Zn3In2Se6 (R3), S substituting for Se (site 1 of 4), 1 in 18 | PET-MAD-S 1.6+D3(BJ) (machine-learned potential) | substitution energy: -0.25 eV
orthorhombic ordered Ga0.5Al0.5BAs2 (Amm2), Pb(Ga) center, 1 of 4 replaced | SCAN (remark: doubtful: it includes the strain energy of another functional's geometry) | substitution energy: 2.69 eV
hexagonal CaZn2Ga3 (P6/mmm), Ni(Zn) center, 1 of 12 replaced | GGA-PBEsol | substitution energy: -0.81 eV
Mg9InSn2 (P4/mmm), Tl substituting for In, 1 in 4 | HSE (remark: doubtful: it includes the strain energy of another functional's geometry) | substitution energy: 0.17 eV
layered LiNbO2, Ru(Li) center, 1 of 8 replaced | WC (remark: doubtful: it includes the strain energy of another functional's geometry) | substitution energy: 7.44 eV
wurtzite AlN, Cr(Al) center, 1 of 36 replaced | r²SCAN | substitution energy: 3.51 eV
Y2CS (P63/mmc), Si substituting for C, 1 in 8 | GAM (remark: doubtful: it includes the strain energy of another functional's geometry) | substitution energy: 0.24 eV
AsS2 (P21), V substituting for As (site 3 of 4), 1 in 8 | HSE (remark: doubtful: it includes the strain energy of another functional's geometry) | substitution energy: -1.85 eV
rock-salt HfN, Zn(Hf) center, 1 of 16 replaced | MACE-MPA-0 (machine-learned potential) | substitution energy: 3.42 eV
trigonal HgPo (P3121), Ga(Hg) center, 1 of 12 replaced | HSE | substitution energy: 0.46 eV
tetragonal YB4 (P4/mbm), Ga(B) center (site 1 of 3), 1 of 32 replaced | HSE | substitution energy: 5.08 eV
KBa4Bi3O (Fmmm), Eu substituting for Ba, 1 in 16 | GGA-PBEsol | substitution energy: 0.14 eV